Computed values

## elementary step cyclo[C(CHCH2)CCCHCH]* + O* -> cyclo[C(CHCH)CCCHCH]* + OH* on the Ru(10-15) surface
optB88-vdW//rev-vdW-DF2 results
remark: not checked against measurements
reaction energy relative to isolated adsorbed species, without coadsorbate interactions: 0.34 eV

## H-transfer step from adsorbed BH2 to the Cu(111) surface, BH2* → BH* + H*
rev-vdW-DF2 results
remark: not checked against measurements
reaction energy relative to isolated adsorbed species, without coadsorbate interactions: 0.27 eV

## reaction Ir(EtCp)* → Ir(cyclo[C(CHCH3)CHCHCHCH])* + H* on Al/Ir-terminated IrAl(110)
RPBE//rev-vdW-DF2 results
remark: this method puts whole depositions too far uphill
reaction energy relative to isolated adsorbed species, without coadsorbate interactions: 0.34 eV

## a-MoO3 with 4.1 OH/nm² (Mo native oxide model), reaction Ru(tmm)(CO)3 → Ru(tmm)(CO)2* + CO (Ru(tmm)(CO)3 = tricarbonyl(trimethylenemethane)ruthenium) at a full inhibitor layer of acetic acid (bound by AcOH + OH* → C2H3O2* + H2O; 4.1 per nm²), 1.46 nm² cell
HSE06-D3(BJ)//r2SCAN+rVV10 results
remark: not checked against measurements; a structure isn't fully relaxed; one patch of a glass that a learned potential made; the reference layer relaxed to a lower form
reaction energy with the products still adsorbed, referenced to the separated reactants: 0.63 eV
reaction energy from the separated reactants to the separated products: 0.84 eV

## O-transfer step from adsorbed MoOI to the Mo(321) surface, MoOI* → MoI* + O*
rev-vdW-DF2 results
remark: this method puts whole depositions too far uphill
reaction energy relative to isolated adsorbed species, without coadsorbate interactions: 0.06 eV

## elementary step cyclo[C(CHCH2)CHCHCHCH]* + O* -> cyclo[C(CHCH)CHCHCHCH]* + OH* on the Rh(111) surface
optB88-vdW//rev-vdW-DF2 results
remark: not checked against measurements
reaction energy relative to isolated adsorbed species, without coadsorbate interactions: 0.36 eV

## 4H-SiC(000-1) that is otherwise covered with H, reaction SiCl2(g) → SiCl2* (addition to dangling bonds; the Si atom bridges the two sites) at two neighbouring top atoms (bare C and bare C), 0.98 nm² cell
RPBE//r2SCAN+rVV10 results
remark: not checked against measurements
reaction energy with the separated reactants as the zero of energy, to the product: -3.10 eV

## the reaction Ta(CH3O)N* → TaN* + CH3O* on N-terminated ε-TaN(10-11)
RPBE//rev-vdW-DF2 results
remark: this method puts whole depositions too far uphill
reaction energy relative to isolated adsorbed species, without coadsorbate interactions: 0.46 eV

## OH-terminated amorphous SiO2 (4.1 OH nm⁻²), reaction O-H* + HfCp(NMe2)3 → O-Hf(C5H5)(NMe2)2* + HNMe2 (HfCp(NMe2)3 = (cyclopentadienyl)tris(dimethylamido)hafnium) at a full inhibitor layer of butanoic acid (bound by nPrCOOH + OH* → C4H7O2* + H2O; 3.4 per nm²), 1.45 nm² cell
rev-vdW-DF2//r2SCAN+rVV10 results
remark: not checked against measurements; one patch of a glass that a learned potential made; the separated products may be too high; the slab has a lower form
reaction energy from the separated reactants to the separated products: 0.21 eV

## clean NiSi(010) (Pnma setting, b the shortest axis), reaction [C6H5N]H* + HfCl4 → [C6H5N]HfCl3* + HCl at a full inhibitor layer of aniline (bound by aniline → C6H6N* + H*; 2.7 per nm²), 1.13 nm² cell
rev-vdW-DF2//r2SCAN+rVV10 results
remark: not checked against measurements; other bonds change too; the slab has a lower form
reaction energy from the separated reactants to the separated products: 0.11 eV

## the reaction C2H2* → 2 CH* on Ir(111) precovered with 15.5 Zn per nm², 1.03 nm² cell
rev-vdW-DF2 results
remark: not checked against measurements
reaction energy relative to isolated adsorbed species, without coadsorbate interactions: 1.85 eV

## breakdown of SiH3SiH2 already adsorbed on tungsten (110) into SiH3* and SiH2*
RPBE//rev-vdW-DF2 results
remark: not checked against measurements; an adsorbate has partly split
reaction energy relative to isolated adsorbed species, without coadsorbate interactions: -0.16 eV